Simulation summary

## CuAl2-type Mn2B
r²SCAN results
d_NN(B–B): 2.11 angstrom
shortest Mn–B bond length: 2.18 angstrom

## Hf3Zn2 [P4/mmm]
r²SCAN results
shortest Hf–Zn bond length: 2.83 angstrom
d_NN(Hf–Hf): 3.11 angstrom

## Tl2ScPuS4 [P2/m]
r2SCAN+rVV10 results
shortest Sc–S bond length: 2.61 angstrom
shortest Pu–S bond length: 2.77 angstrom
shortest Tl–S bond length: 3.14 angstrom

## RhZn2Al6 [P-62m]
r²SCAN results
shortest Rh–Al bond length: 2.54 angstrom
shortest Zn–Al bond length: 2.57 angstrom

## La2Co15Al2 [R-3m]
r²SCAN results
d_NN(Co–Co): 2.35 angstrom
shortest Co–Al bond length: 2.55 angstrom
shortest La–Co bond length: 2.94 angstrom

## Hf5Co6Zn [Immm]
r²SCAN results
shortest Hf–Co bond length: 2.63 angstrom
shortest Co–Zn bond length: 2.74 angstrom

## YRh2Zn [Fm-3m]
r²SCAN results
shortest Rh–Zn bond length: 2.77 angstrom
shortest Y–Rh bond length: 2.77 angstrom

## La3PdO6 [R-3]
r²SCAN results
shortest Pd–O bond length: 2.08 angstrom
shortest La–O bond length: 2.40 angstrom

## FrKAt2 [R-3m]
r2SCAN+rVV10 results
shortest K–At bond length: 3.63 angstrom
shortest Fr–At bond length: 3.96 angstrom

## ThNp2F11 [Ibam]
r2SCAN+U results
shortest Np–F bond length: 2.22 angstrom
shortest Th–F bond length: 2.33 angstrom

## KSr2NpO5 [Immm]
r2SCAN+U results
shortest Np–O bond length: 2.12 angstrom
shortest Sr–O bond length: 2.41 angstrom
shortest K–O bond length: 3.13 angstrom

## CsFeSbF6 [P1]
r2SCAN+U results
shortest Fe–F bond length: 1.91 angstrom
shortest Sb–F bond length: 2.01 angstrom
shortest Cs–F bond length: 2.94 angstrom

## Na2CeSnBr8 [P2/m]
r2SCAN+rVV10 results
shortest Sn–Br bond length: 2.76 angstrom
shortest Ce–Br bond length: 2.81 angstrom
shortest Na–Br bond length: 2.87 angstrom

## ScMn3Ni8 [P3m1]
r²SCAN results
d_NN(Ni–Ni): 2.32 angstrom
shortest Mn–Ni bond length: 2.67 angstrom
shortest Sc–Ni bond length: 2.76 angstrom

## SrPbZn2O2S2 [P3m1]
r²SCAN results
shortest Zn–O bond length: 1.90 angstrom
shortest Sr–O bond length: 2.37 angstrom
shortest Zn–S bond length: 2.39 angstrom
shortest Pb–O bond length: 2.42 angstrom

## WCr2Al [Fm-3m]
r²SCAN results
shortest Cr–Al bond length: 2.61 angstrom
shortest W–Cr bond length: 2.61 angstrom